Simulation summary

Formula  Symmetry  System  Theory  Remark  Result
cubic germanium (Ge)  Fd-3m, #227  Cl interstitial at the 90° Shockley partial dislocation, Burgers vector 1/6⟨112⟩, line along ⟨110⟩, glide plane (111), core structure: glide set, with the double-period reconstruction, one defect per 16.1 Å of line  dielectric-dependent r²SCAN hybrid on r²SCAN geometries  the same calculation in r2SCAN missed its lab check in Si; an electronic state is unsure  binding energy to the dislocation (positive = attractive) for a mid-gap Fermi level, charge state -1 at the core and +1 in the bulk 1.62 eV
cubic gallium monoarsenide (GaAs)  F-43m, #216  substitutional Si on the As site at the As-core vacancy-type Frank partial, 1/3⟨111⟩ partial dislocation, line along ⟨110⟩, fault in the (111) plane, core configuration of lowest energy found, periodic images of the defect 16.0 Å apart along the line  dielectric-dependent r²SCAN hybrid on r²SCAN geometries  the same calculation in r2SCAN missed its lab check in Si; includes the potential of a charged line, which depends on the cell  defect–dislocation binding energy for q = -1, positive for attraction 0.58 eV
cubic molybdenum (Mo)  Im-3m, #229  oxygen interstitial at an edge dislocation with Burgers vector b = 1/2⟨111⟩, dislocation with b = 1/2⟨111⟩ lying along ⟨112⟩ in the (110) slip plane, defect–image distance 7.7 Å along the line  DFT (PBEsol)  the same calculation in r2SCAN missed its lab check in other metals  defect–dislocation interaction energy, with attraction counted as positive 2.20 eV
Cu  Fm-3m  Ge on Cu's site at the 1/2⟨110⟩ edge dislocation, Burgers vector 1/2⟨110⟩, line along ⟨112⟩, glide plane (111), one defect per 8.7 Å of line  DFT (PBEsol)  the same calculation in r2SCAN missed its lab check  defect–dislocation interaction energy, with attraction counted as positive 0.17 eV
cubic elemental silicon (Si)  Fd-3m, #227  substitutional C on the Si site at the 90° Shockley partial dislocation, Burgers vector 1/6⟨112⟩, line along ⟨110⟩, glide plane (111), core structure: glide set, with the single-period reconstruction, one defect per 15.4 Å of line  r2SCAN meta-GGA  this method missed its lab check  defect–dislocation binding energy for q = 0, positive for attraction 0.94 eV
hexagonal carborundum (SiC)  P6<sub>3</sub>mc, #186  Si vacancy at the Si core of the Frank partial of vacancy type, polytype 4H, Burgers vector b = 1/4[0001], line sense ⟨11-20⟩, fault lying in (0001), best core structure located, defects 12.3 Å apart along the core  dielectric-dependent r²SCAN hybrid on r²SCAN geometries  the same calculation in r2SCAN missed its lab check in Si; a neighbour fills the vacancy at the core or in the bulk  defect–dislocation binding energy for q = +1, positive for attraction 3.73 eV
cubic wolfram (W)  Im-3m, #229  germanium replacing tungsten at the pure edge (1/2)⟨111⟩ dislocation, dislocation with b = 1/2⟨111⟩ lying along ⟨112⟩ in the (110) slip plane, defect–image distance 7.7 Å along the line  r²SCAN on PBEsol geometries  this method missed its lab check  defect–dislocation interaction energy, with attraction counted as positive 1.39 eV
hexagonal gallium mononitride (GaN)  P6<sub>3</sub>mc, #186  O replacing N at a screw-type threading dislocation with a c-type Burgers vector, [0001] Burgers vector, [0001] line, energetically preferred core among those found, defect–defect distance along the line 10.4 Å  r2SCAN meta-GGA  this method missed its lab check in Si  defect–dislocation binding energy at E<sub>F</sub> = E<sub>V</sub> + 1.02 eV, positive for attraction 1.17 eV; defect–dislocation binding energy at E<sub>F</sub> = E<sub>V</sub> + 2.25 eV, positive for attraction 2.02 eV
cubic elemental rhodium (Rh)  Fm-3m, #225  oxygen interstitial at an edge dislocation with Burgers vector b = 1/2⟨110⟩, dislocation with b = 1/2⟨110⟩ lying along ⟨112⟩ in the (111) slip plane, defect–image distance 9.3 Å along the line  RPBE on PBEsol geometries  the same calculation in r2SCAN missed its lab check in other metals  defect–dislocation interaction energy, with attraction counted as positive 1.24 eV